{"formula": "rutile SnO2", "sg": "P42/mnm", "case": "As_i center, in the lowest form on its migration path", "xc": "HSE06", "remark": "depends on the cell's size; a rival form or path lies close; not checked against measurements", "relaxation volume for q = +3, EF at the VBM [Å^3]": 17.2, "relaxation volume for q = +3, EF at the CBM [Å^3]": 43.6}
{"formula": "rock-salt TiC", "sg": "Fm-3m", "case": "Si_Ti center", "xc": "r2SCAN", "remark": "not checked against measurements", "relaxation volume [Å^3]": -3.2, "slope of the defect formation energy versus biaxial strain in the (001) plane (tensile positive) [meV/%]": 79, "strain coefficient of the formation energy for uniaxial stress along [100], tension positive [meV/%]": 32}